With HISS, we obtain for a threefold-coordinated Si atom with one dangling bond and three O neighbours, near the interface between SiO2 and Si0.75Ge0.25(110) strained to the Si lattice (4.3 Å into the amorphous SiO2 from interface 2, total charge 0, reaction: Si-H + HF → Si-F + H2) (remark: one path at one site in one model; the products have a lower arrangement; not checked against measurements) a final-state energy relative to the isolated neutral passivated site and gas-phase HF of -1.05 eV.